Computed values

HSE06@PBE gives ordered CsSn2Cl2.5Br2.5 [No. 8] ([100] axis strained by +2.4%, remaining dimensions unchanged) a theoretical smallest direct gap of 3.929 eV. optB88-vdW predicts that CaSnPbCl6 [No. 149] (+2.4% isotropic strain within the (0001) plane) has a theoretical smallest direct gap of 2.760 eV.